Calculated properties

With ωB97X-D3(BJ), we obtain for the transition state of the gas-phase protolysis MoO2I2 + (CH3)2NNH2 → MoO2(CH3N(CH3)NH)I + HI (singlet path) a bond-forming H···I distance of 2.11 angstrom and a MBO of the forming H–I bond of 0.49. Calculations on the band of the O-H stretch of weakly hydrogen-bonded OH bonded to Al (one mode per cell) at the reacting site after the step O-H* + Hf(NMe2)4 → O-Hf(NMe2)3* + HNMe2 on OH/H-terminated AlN(101̄0) (one OH on each surface Al, one H on each surface N) (0.9 nm² cell) with PBEsol (remark: the product may have lower forms) yield an ω_harm of 3672 cm-1. Calculations on the loss of H⁺ and H₂O from [Cu(C₃H₄N₂)₂(H₂O)₄]²⁺ to give [Cu(C₃H₄N₂)₂(OH)(H₂O)₂]⁺ in aqueous solution (ligand, in any protonation state: imidazole) with r2SCAN-D4/SMD//B3LYP-D4 with no outer waters and a literature proton hydration energy (remark: the same calculation in ωB97M-V/SMD missed its lab check; the method's mean absolute error on like measurements is 4.0 log units) yield a negative base-10 logarithm of the acid dissociation constant at 25 °C of 5.4. With r2SCAN, we obtain for cubic niobium nitride (NbN) (Fm3̄m) (in tension along [221], other stresses relaxed) (remark: in r2SCAN the structure is unstable, or nearly so, even before it's strained) a transverse strain perpendicular to the loading direction and to [11̄0] at 1% tensile strain of -0.2 %, a transverse strain perpendicular to the loading direction and to [11̄0] at 2.5% tensile strain of -0.6 %, a transverse strain perpendicular to the loading direction and to [11̄0] at 5% tensile strain of -1.2 %, a transverse strain perpendicular to the loading direction and to [11̄0] at 6.2% tensile strain of -1.4 %, a transverse strain perpendicular to the loading direction and to [11̄0] at 7.5% tensile strain of -1.6 % and a transverse strain perpendicular to the loading direction and to [11̄0] at 8.1% tensile strain of -1.6 %. Calculations on gaseous Cu4Ni2(dmae)4(acac)2(OH)2Cl4 (from the crystal with space group P21/c, 2 formula units per primitive cell) with rev-vdW-DF2 yield a mean Cu···Cu distance of bridged pairs of 2.901 angstrom. Calculations on an O atom (of a hydroxyl; neighbours Ga at 1.90 Å (which has 4 O), Zn at 1.98 Å (4 O), Zn at 2.46 Å (3 O); H at 0.987 Å; 0.99 Å from the defect) at interstitial H (charge -1; as a hydroxyl; nearest metals Ga at 2.4 Å, Zn at 2.5 Å, Zn at 2.6 Å, Zn at 2.6 Å and Ga at 2.7 Å) in non-crystalline Ga-Zn oxide of metal composition Ga:Zn = 2:1 with r2SCAN ΔSCF (remark: a learned potential made the glass; metals trap two of the electrons; includes a lasting rearrangement of the glass; without the cell's charged background, about 0.2 eV higher per unit of positive charge) yield an oxygen 1s core-level binding energy minus its mean value in the film without defects of 1.35 eV. Calculations on the surface reaction SiH₂Cl₂* → SiH₂Cl* + Cl* on the (110) face of CsCl-type RuSi with mixed Ru–Si termination and 6.2 preadsorbed CO per nm² (0.97 nm² cell) with harmonic transition-state theory on rev-vdW-DF2 (remark: this method missed its lab check on clean surfaces' barriers; the surface itself rearranges) yield a log10 of the reverse rate coefficient in s⁻¹ per surface site at 300 °C, for unit coverages of the reacting species of 4.8. With BEEF-vdW on rev-vdW-DF2 geometries, we obtain for an ordered monolayer of the alcohol C12H26O (R-OH → RO* + ½ H2, R = dodecyl) on adsorbate-free NiAl(110) (3.46 molecules per nm², 2 per cell) (remark: this kind of calculation missed its lab check; such changes were mostly too negative) a coating-induced work function change of -1.73 eV. With r2SCAN+rVV10, we obtain for a C atom (in a molecule with no bond to the surface; bonded to 3 H and N; one of 4 alike) of intact adsorbed SiMe2(NMe2)2 on a-Si₃N₄ with 4.3 NH₂ sites and 4.3 NH sites per nm² of surface (coverage 0.86 per nm²) (remark: one small patch, and a learned potential made the glass; the surface is metastable, as it has a lower form) a smallest bond length d(C–H) of 1.09 angstrom, a largest bond length d(C–H) of 1.10 angstrom, a d_C-N of 1.46 angstrom and a Δz above the uppermost heavy atom of the adsorbate-free surface of 1.3 angstrom. With PBEsol ΔSCF on r2SCAN geometries, we obtain for Be on Ga's site next to Sn on Ga's site in zinc-blende GaAs (F-43m) (charge 0, atom: Sn with 4 As at 2.60 to 2.61 Å, part of the defect) (remark: such values missed their lab check, which had only other elements; one k-point can split like atoms by about 0.3 eV) a Sn 3d core-level binding energy shift relative to substitutional Sn on the Ga site in charge state +1 of -0.25 eV. Calculations on the etch step *AlCl + *O + HF(g) + HF(g) → *AlCl-F + *O-H + HF(g) (HF splitting its H-F bond over AlCl and O, with a second HF as the proton's relay) on chlorinated α-Al2O3(0001), with 5.1 terminal Cl and 5.1 bridging OH per nm² (1.37 nm² cell) with HSE06-D3(BJ)//r2SCAN+rVV10 (remark: not checked against measurements; a higher saddle may lie on the way; the saddle covers only a later part of the step) yield an E_a (from the adsorbed state) of 0.25 eV. Calculations on the reaction SiH2* → SiH* + H* on Ir(100) with r2SCAN+rVV10//rev-vdW-DF2 (remark: the same calculation in rev-vdW-DF2 missed its lab check; no saddle was found on the path) yield a proposed-path barrier height above the adsorbed initial state of 0.00 eV. With r2SCAN, we obtain for an O atom (bonded to 2 In, 1 Ga and 1 Zn; to 1 In, 1 Ga and 1 Zn without the defect; 3.37 Å from the defect) at an O vacancy with one H 2.2 Å away (charge -1; as H on metal; the missing O was bonded to 2 In and 1 Ga; the metals nearest to the vacant site are In at 1.4 Å, In at 1.9 Å, Ga at 2.9 Å, Zn at 3.0 Å and Ga at 3.1 Å) in reduced-density amorphous InGaZnO₄ (ρ = 5.53 g cm⁻³) (remark: not checked against measurements; a learned potential made the glass; it may ionize in a larger cell; metals trap two of the electrons, and in HSE06 such forms are almost never as stable as charge +1; without the cell's charged background, about 0.2 eV higher per unit of positive charge; with the core hole its sign may differ) an initial-state ΔBE(O 1s) vs. the O mean in the defect-free film of -0.21 eV and an initial-state chemical shift of the O 1s XPS binding energy from the same atom's defect-free value of -0.28 eV. With r2SCAN molecular dynamics, we obtain for the recoil ejection of Cl from the surface of initially bare Ge(100), with buckled dimers (p(2×2)), then modified (added Cl: 3.1 per nm²) (kick along the outward normal to the Cl atom, which has 1 Cl-Ge bond to the surface and is outermost, 1.28 nm² cell at 0 K) (remark: this method missed its lab check on differences between elements' cohesive energies) a threshold energy for recoil ejection of 3.95 eV and an E_th(recoil)/E_removal(frozen atoms) of 1.11. With HSE06 + transition-state theory with a kT/h prefactor, we obtain for a Ga dangling bond back-bonded to three N atoms near the HfO₂/GaN(0001) interface (0.7 Å into the GaN from interface 1, the Ga face, (0001), of GaN against HfO2, total charge 0, reaction: Ga-H + H2O → Ga-OH + H2) (remark: one path at one site in one model; not checked against measurements) a lg(k_f/s⁻¹), ZPE-corrected, at 125 °C of -2.6, a lg(k_f/s⁻¹), ZPE-corrected, at 400 °C of 4.0, a base-10 logarithm of the reverse rate constant (s⁻¹) including zero-point energy at 125 °C of -3.5 and a base-10 logarithm of the reverse rate constant (s⁻¹) including zero-point energy at 400 °C of 3.4. Calculations on N₂O* dissociation to NO* + N* on CO/Rh(111) with 9.9 CO species/nm² (1.01 nm² cell) with harmonic transition-state theory on RPBE//rev-vdW-DF2 (remark: the barrier may be too high, as the path starts above the reactants' lowest state; the barrier may be too low, as DFT didn't follow the whole path; an earlier saddle may be higher; the reactant is unbound in this method, so this means little) yield a log10(k_1/s⁻¹), forward step, T = 200 °C of 3.7, a log10(k_1/s⁻¹), forward step, T = 300 °C of 5.2 and a log10(k_1/s⁻¹), forward step, T = 400 °C of 6.2. Calculations on a B-on-S substitution (BS) in cubic ordered ZnSe₀.₂₅S₀.₇₅ (P4̄3m) (an ordered alloy) with r2SCAN with HSE06 band edges yield a 0–0 transition energy for electron capture starting from charge state 0 of 1.70 eV, a structural relaxation energy after a defect of charge 0 captures an electron of 0.33 eV, an avg. phonon energy (e⁻ capture at q = 0) of 27 meV, a Huang–Rhys factor (lower bound) for electron capture in the 0 charge state of 12.3, a classical ΔE_b for nonradiative electron capture at charge 0 of 1.42 eV and an emission linewidth at 300 K for electron capture by the 0 charge state of 0.32 eV. Calculations on the aqueous cleavage of the Si-O bond of Si(OH)3-OH by water (helped by NH4⁺) (3 further explicit waters, etchant at 1 mol/L, an alternative to the lowest path found, associative path) with ωB97M-V/C-PCM//B3LYP-D4 (remark: this method missed its lab check) yield an effective activation Gibbs energy at 25 °C (maximum rise above the lowest preceding minimum, reactants included) of 101.4 kJ mol⁻¹. With r2SCAN, we obtain for H at an interstitial site complexed with a Sn-on-Si substitution (Hᵢ–Sn_{Si}) in low quartz (O₂Si) (in its lowest form at each charge) (remark: depends on the cell's size; not checked against measurements) a defect relaxation volume in charge state -1 at E_F = E_VBM of 44.9 Å3, a relaxation volume (charge state -1, electron reservoir at the CBM) of 30.0 Å3, a gradient of formation energy against tensile biaxial strain, (001) plane, charge -1, p-type limit (E_F at VBM) of -178 meV/%, a lowest slope of formation energy vs. tensile strain among defect orientations, uniaxial stress along [100], charge -1, Fermi level at the valence band maximum of -107 meV/% and a formation energy change per unit tensile strain under [100] uniaxial stress, highest value over orientations, q = -1, E_F at the valence band maximum of -20 meV/%. With PBEsol on r2SCAN geometries, we obtain for an extra Ru atom in amorphous As2Se3 (charge -1, Fermi level at mid-gap, mean over cells' lowest sites) (remark: not checked against measurements; a learned potential made the glass; the guest binds to a flaw of the glass in some cells; this method may prefer other sites) an insertion energy relative to bulk Ru of -0.20 eV and a solution energy (atomic Ru reference) of -7.97 eV. With r2SCAN, we obtain for a Zn atom (bonded to 4 O; 2.89 Å from the defect) at an O vacancy with one H 2.5 Å away (charge -1; as H on metal; the missing O was bonded to 3 In; the metals nearest to the vacant site are In at 1.9 Å, In at 2.2 Å, In at 2.4 Å, In at 2.5 Å and Ga at 3.6 Å) in amorphous oxide with a metal composition of In:Ga:Zn = 5:1:6 (remark: not checked against measurements; a learned potential made the glass; it may ionize in a larger cell; metals trap two of the electrons, and in HSE06 such forms are almost never as stable as charge +1; includes a lasting rearrangement of the glass; without the cell's charged background, about 0.2 eV higher per unit of positive charge; with the core hole its sign may differ) an initial-state ΔBE(Zn 1s) vs. the Zn mean in the defect-free film of -0.31 eV and an initial-state chemical shift of the Zn 1s XPS binding energy from the same atom's defect-free value of 0.23 eV. Calculations on gaseous PMe2(NEtMe) (name: (ethylmethylamino)dimethylphosphine) with ωB97X-D3(BJ) yield a phosphorus–carbon distance (centre to ligand) of 1.836 angstrom, a R_P–N of 1.701 angstrom, a ∠C–P–C of 98 degrees, a smallest C–P–N bond angle of 102 degrees and a maximum bond angle θ(C-P-N) of 105 degrees. With r2SCAN ΔSCF on HSE06 geometries, we obtain for an N atom (bonded to 4 Ga at 1.98 to 2.15 Å and 1 Al at 2.21 Å; 4.9 Å from the defect's centre; 1.4 Å into the GaN from the interface at the Ga face (0001) of GaN) at an N vacancy (charge +3; 3.5 Å into the Al0.25Ga0.75N from the interface at the Ga face (0001) of GaN) in a stack of fully strained Al₀.₂₅Ga₀.₇₅N on (0001) GaN (remark: atoms' shifts narrowly missed their lab check; one small model of the interface; the alloy is an ordered stand-in) a N 1s core-level shift (CLS) from the mean binding energy inside the GaN in the absence of the defect of 1.20 eV. With rev-vdW-DF2, we obtain for CH₂NC on Al/Ru-terminated RuAl(110) a nearest surface Ru distance from adsorbate C of 1.98 angstrom, a nearest surface Al distance from adsorbate C of 2.54 angstrom, a longest C-N bond length in the adsorbate of 1.31 angstrom and a longest C-H bond length in the adsorbate of 1.10 angstrom.